Simulation summary

With r²SCAN, we obtain for Ta6V7 (R-3m) a D(E) averaged from about 0.4 eV below to about 0.4 eV above EF of 0.958 states/eV per atom.
With LDA, we obtain for Hf3O (P6322) a D(E) averaged from about 0.4 eV below to about 0.4 eV above EF of 0.580 states/eV per atom.
With HSE06, we obtain for Mg4CuGa (C2/c) a D(E) averaged from about 0.4 eV below to about 0.4 eV above EF of 0.319 states/eV per atom.
Calculations on a neutral Zn vacancy (6-fold site) in LaTi2Zn9 (C2/m) (36-atom cell) with r²SCAN yield a D(E) averaged from about 0.4 eV below to about 0.4 eV above EF of 0.415 states/eV per atom, a spin polarization around the Fermi energy of -1.93 %, a cell spin magnetic moment of 9.549 Bohr magnetons and a highest spin magnetic moment among all atomic sites of 1.213 Bohr magnetons.
With PBEsol, we obtain for As substituting for Nb in Nb2C (P-3m1) (1 in 18) a D(E) averaged from about 0.4 eV below to about 0.4 eV above EF of 0.427 states/eV per atom.
With r²SCAN, we obtain for In_Sn in La4SnSb2 (I-42d) (site fraction 1/4) a D(E) averaged from about 0.4 eV below to about 0.4 eV above EF of 0.850 states/eV per atom.
Calculations on Mg_Ag in HfPd6Ag (P4/mmm) (site fraction 1/4) with HSE12s yield a D(E) averaged from about 0.4 eV below to about 0.4 eV above EF of 0.452 states/eV per atom.
With PBEsol, we obtain for neutral V_O (next to 4 Sc) in YSc2O4 (Cmcm) (42-site supercell) a D(E) averaged from about 0.4 eV below to about 0.4 eV above EF of 0.233 states/eV per atom.